Simulation summary

Crystal & Space group & Case & Functional & Nearest-neighbor distance of Li at the dislocation core, charge state +1 [angstrom] & Loewdin partial charge of the lithium atom at the dislocation core, for overall defect charge +1 [e] & Distance from the dislocation core center to the most stable site, q = +1 [angstrom] & ΔV/V (Voronoi) of its most favorable site in the clean core (q = +1) [%] \\
\hline
GaN & P63mc & interstitial Li at the threading edge (a-type) dislocation, Burgers vector 1/3⟨11-20⟩, line along [0001], glide plane (1-100), core structure: 8 ring, one defect per 10.4 Å of line & r²SCAN & 1.88 & 0.79 & 1.3 & 11.1 \\